First-principles data

DFT (PBE) gives Si2GeN4 (P2_1/m) a shortest interatomic contact of 1.745 angstrom. vdW-DF-C09 gives Cs2S3 (Cmc2_1) a calculated minimum direct energy gap of 1.417 eV. WC gives a (11-20)-oriented ordered Cd0.5Zn0.5S surface (P3m1) (film thickness 7.9 Å) a calculated bandgap of 2.38 eV. DFT (PBEsol) gives a (100)-oriented BiIn surface (P4/nmm) (film thickness 7.5 Å) a workfunction of 4.05 eV. r2SCAN+rVV10 gives a 2D sheet of ordered MoTe1.5S0.5 (Cm) (layer number N = 1) (remark: doubtful) an electron affinity of 4.25 eV. DFT (PBE) gives a (100)-oriented Ni2LuB2C surface (I4/mmm) (film thickness 3.5 Å) a DOS near EF (about ±0.2 eV) of 0.536 states/eV per atom. vdW-DF gives the (001) surface of PtGa (P213) (9.9 Å film) a DOS near EF (about ±0.2 eV) of 0.354 states/eV per atom. DFT-LDA gives PtMnSb (P4_2/mmc) (remark: doubtful: it includes the strain energy of another functional's geometry) an enthalpy of formation of 0.04 eV atom⁻¹. r2SCAN+rVV10 predicts that neutral interstitial Lu (Lu_i) in Cu3Ba2LuO6 (P4/mmm) (48-site supercell) has a DOS near EF (about ±0.4 eV) of 0.175 states/eV per atom. Experiment gives InSe (R3m) a formation enthalpy of -118 kJ/mol, or -0.6115 eV/atom (rhombohedral, 298 K). DFT-LDA gives InSe (R3m) an enthalpy of formation of -0.50 eV atom⁻¹. DFT-LDA gives a sheet of Ni2P2S3Te3 (Cm) (1 layer) (remark: doubtful: it includes the strain energy of another functional's geometry) an enthalpy of formation of -0.10 eV atom⁻¹. r2SCAN+rVV10 predicts that ZrHfP2Cl2 (Pm) has a calculated minimum direct energy gap of 2.082 eV.